Simulation summary

## Si (elemental silicon), aluminum-vacancy complex (V_Si–Al_Si), charge 0, spin 1/2, about C2h symmetry, nucleus: Si with 4 Si at 2.36 to 2.39 Å, 4.0 Å from the atom with the most spin, mean of 2 alike
HSE06 results
remark: sensitive to the k-mesh; the isotropic part lacks core polarization
isotropic hyperfine constant a(²⁹Si): -6.66 MHz
silicon-29 dipolar hyperfine coupling constant (A∥ − A_iso)/2: -1.86 MHz